Computed values

Within r2SCAN, the (110) face of Os$_{17}$Zr$_{54}$ (Immm, no. 71) is found to have a surface energy of 1.91 J m⁻².
Within HSE06, Mg$_2$P$_4$SiSn (I$\bar{4}$, no. 82) is found to have a computed band gap E$_g$ of 2.34 eV.
AlInSb$_2$ (P$\bar{4}$m2, no. 115) was studied in HSE06+D3, where its volume per atom equals 30.6 A^3/atom.
Within HSE06, SSeZn$_2$ (R3m, no. 160) is found to have a volume per atom of 21.5 A^3/atom.
Within r2SCAN, HgNb$_2$O$_9$Pb$_3$ (Cm, no. 8) is found to have a r2SCAN electronic dielectric constant of 5.90.
Within HSE06, SrHo2Al2O7 (I4/mmm) (remark: without spin-orbit coupling) is found to have a HSE06 Fermi surface complexity factor for electrons of 1, a smallest principal electron effective mass (HSE06) of 0.55 m_e, a largest principal electron effective mass (HSE06) of 0.62 m_e, a minimum vertical separation between the two lowest conduction bands near the CBM (HSE06) of 0.62 eV, an assured Fermi surface complexity factor for electrons from HSE06 of 1 and an assured electron density-of-states effective mass (HSE06) of 0.56 m_e.
Within r²SCAN+rVV10, CuF$_6$Ta (R$\bar{3}$, no. 148) is found to have a total magnetic moment per atom of 0.00 μB/atom.
Within PBEsol, the (010) face of As$_4$S$_3$Y$_8$ (C2/m, no. 12) is found to have a surface energy of 0.74 J m⁻².
Within the study of a defect in HSE06 (in r²SCAN's lattice), Co incorporated on the Zn sublattice (Co$_{\mathrm{Zn}}$) in wurtzite zinc oxide (P6$_3$mc, no. 186) is found to have a donor level below the CBM (HSE06) of 1.54 eV and an ionisation energy of the defect's deepest level with respect to the nearer band edge (HSE06) of 0.99 eV.
Within r²SCAN+rVV10, the (100) surface of Zr4GeTe5 (C2/m) is found to have a surface energy of 0.19 J m⁻².
Within r2SCAN, the (111) face of cubic dysprosia (remark: 4f levels left out) is found to have an electron affinity (semilocal DFT) of 1.74 eV and a semilocal ionization energy of 6.23 eV.
Within r2SCAN, the (0001) surface of CuGeAsS (R3m) is found to have a r2SCAN-calculated energy of nondissociative adsorption of CH$_4$ of -0.07 eV.
Within HSE06, kesterite-type Ag$_2$GeS$_4$Zn is found to have a computed smallest direct band-gap energy E$_g$,dir of 2.17 eV, a computed SOC-corrected band gap of 2.16 eV, a ρ of 4.59 g cm⁻³ and an E$_{hull}$ (compound itself excluded from the hull) of -19 meV per atom. In the lab, Ag2GeS4Zn (phase not stated) shows a band gap of 2.5 eV (powder). In the lab, Ag2GeS4Zn (tetragonal) shows a density of 4.6799 g/cm³ (calculated from X-ray lattice parameters). In the lab, Ag2GeS4Zn (tetragonal, I-42m) shows a band gap of 2.5 eV.
Within r²SCAN+rVV10, the (111) face of pyrochlore In$_2$Ir$_2$O$_7$ is found to have a surface energy of 1.63 J m⁻².
Ge$_4$HfZr (Amm2, no. 38) was studied in r2SCAN, where its rigidity modulus equals 77 GPa and its Young's modulus E equals 190 GPa.
Within r²SCAN+rVV10, Br$_6$Cs$_4$Mg (R$\bar{3}$c, no. 167) is found to have a total magnetic moment per atom of 0.00 μB/atom.
The (100) face of Si$_2$Th$_3$ (P4/mbm, no. 127) was studied in r2SCAN, where its surface energy equals 1.52 J m⁻².
wurtzite indium phosphide (P6$_3$mc, no. 186) was studied in HSE06+D3, of the electrons alone, at long wavelengths, where its refractive index equals 2.938 and its double refraction equals 0.043. When InP (phase not stated) is measured, the refractive index is 3.1 (300 K, infrared).
BeCdSe$_2$ (I$\bar{4}$2d, no. 122) was studied in HSE06, where its computed band gap E$_g$ equals 2.77 eV.
tetraphosphorus hexasulfide (P2$_1$/c, no. 14) was studied in r²SCAN+rVV10, where its ΔH$_f$ equals -0.20 eV atom⁻¹. As measured, P2S3 (phase not stated) has a formation enthalpy of -80 kJ/mol.
Be35CoSe36 (P1) was studied in r2SCAN, where its ρ equals 4.07 g cm⁻³, its E$_{hull}$ (compound itself excluded from the hull) equals 98 meV per atom and its atomization energy per atom equals 4.00 eV atom⁻¹.
The (130) surface of Nb4N5 (I4/m) was studied in r2SCAN, where its work function φ equals 3.33 eV.
A neutral O-site vacancy (V$_{\mathrm{O}}$) in CaO$_6$Ti$_2$Zn (R3, no. 146) (μ_O at the O-rich limit) was studied in r2SCAN, where its ΔE$_f$ equals 5.47 eV.
Within r2SCAN, Ni$_3$Sc$_7$ (P6$_3$mc, no. 186) is found to have a largest atomic magnetic moment of 0.27 Bohr magnetons, a spontaneous magnetization of 0.15 T, an abs((N_↑ − N_↓)/(N_↑ + N_↓)) at E$_F$ of 27 % and a FM stabilisation energy against the most favourable competing order of 14 meV per magnetic atom.
A neutral Co-site vacancy (V$_{\mathrm{Co}}$) in CoFe$_2$ (I4/mmm, no. 139) (μ_Co at the Co-rich limit) was studied in r2SCAN, where its ΔE$_f$ equals 2.30 eV.
Al$_3$NiY (Pnma, no. 62) was studied in r2SCAN (remark: −2.90 eV on another face), where its ΔE_O* (r2SCAN) equals -2.55 eV.
Within r2SCAN, the (301) face of AgKS (Pnma, no. 62) is found to have a surface energy of 0.29 J m⁻².
The (113) surface of Hf3TaGa2 (Fmm2) was studied in r2SCAN, where its surface energy equals 2.17 J m⁻².
Within r²SCAN+rVV10, the (22$\bar{1}$) face of Ge$_2$Se$_6$Si (C2/c, no. 15) (remark: perhaps lowered by a distortion) is found to have a surface energy of 0.42 J m⁻².
Within r²SCAN+rVV10, the (111) surface of Ga8Sb7As (F-43m) is found to have a surface energy of 0.82 J m⁻².
Nb2Se9 (P-1) was studied in DD-RSH-CAM with spin-orbit coupling, where its computed band gap E$_g$ equals 1.64 eV.
Within r2SCAN, the (21-31) surface of SrPd2Zn3 (P6/mmm) is found to have a surface energy of 1.03 J m⁻².